Calculated properties

Within r²SCAN, an O atom (bonded to 2 In and 1 Ga; 3.92 Å from the defect) at interstitial H (charge -1; as H on metal; nearest metals Zn at 1.7 Å, In at 2.0 Å, Ga at 2.4 Å, Zn at 3.0 Å and Ga at 3.1 Å) in a-InGaZnO4 obtained at a quenching rate of 3 K ps⁻¹ (remark: not checked against measurements; a learned potential made the glass; usually not the lowest form at this charge; without the cell's charged background, about 0.2 eV higher per unit of positive charge; with the core hole its sign may differ) is found to have an O 1s binding energy shift without final-state effects, relative to the O average in the defect-free film of -0.08 eV and an initial-state O 1s core-level binding energy shift relative to the same atom in the defect-free structure of -0.20 eV. trigonal silicon(IV) oxide (SiO2) (space group P3121, trigonal) (α-quartz structure, in compression along [0001], other stresses relaxed) was studied in GGA-PBEsol (remark: past the first instability in r2SCAN), where its true compressive stress at 26% compression equals 14.0 GPa. Within r2SCAN+rVV10 with HSE06 band edges + a hydrogenic model with r2SCAN's band mass, Cu in an interstitial position in rhombohedral diantimony tritelluride (remark: an unsure finite-size correction; a lower state may be missing; spin-orbit coupling matters here, and is left out; less sure for a partly filled d or f shell; this method missed its lab check) is found to have a transition level ε(+/0) measured from the VBM of 0.43 eV and a transition level ε(+/0) measured down from the CBM of 0.00 eV. an extra Mo atom at an in-layer interstitial site of free-standing ML 2H-MoS2 at 4% tensile biaxial strain was studied in HSE (remark: such sites, shapes and spins missed their lab check), where its net magnetic moment from spin at q = +1 equals 1 μ_B and its net magnetic moment from spin at q = 0 equals 0.0 μ_B. the dissociative attachment process e + HfOCl → Cl⁻ + HfO in the gas phase was studied in CCSD(T)//ωB97X-D3(BJ) (remark: not checked against measurements), where its minimum energy thermochemically required for the reaction at 0 K equals 0.60 eV. Within r²SCAN, an O atom (bonded to 1 Ga and 2 Zn; to 1 Ga and 3 Zn without the defect; 1.64 Å from the defect) at interstitial H (charge -1; as a hydroxyl; nearest metals Ga at 2.3 Å, Ga at 2.5 Å, Ga at 2.6 Å, Zn at 3.1 Å and Zn at 3.1 Å) in a-Ga-Zn-O (cation ratio Ga:Zn = 1:2) (remark: such values missed their lab check; a learned potential made the glass; metals trap two of the electrons, and in HSE06 such forms are almost never as stable as charge +1) is found to have a C_Q(¹⁷O) of 3.25 MHz and an electric field gradient asymmetry parameter of 0.65. Within HSE06 on r2SCAN geometries, an O atom (bonded to 4 In; 2.61 Å from the defect) at an O vacancy holding two H (charge 0; as two H on metals; the missing O was bonded to 4 In; nearest metals In at 2.1 Å, In at 2.2 Å, In at 2.3 Å, In at 2.3 Å and In at 3.4 Å) in a-InGaZnO (In:Ga:Zn = 10:1:1) (remark: such values missed their lab check; a learned potential made the glass; the sign means little, as η is near 1) is found to have a C_Q(¹⁷O) of -2.29 MHz. Within r²SCAN, Sn migration by the interstitial mechanism in monoclinic HfO2 (space group P21/c) (path: the lowest for long-range travel within one plane, charge +4) (remark: a rival form or path lies close; not checked against measurements) is found to have a pressure derivative of the migration barrier, dE_m/dP of 8.9 Å³, a slope of migration energy vs. tensile biaxial strain in the (001) plane of -113 meV/% and a dE_m/dε (uniaxial stress ∥ [100], tensile ε > 0) of -94 meV/%.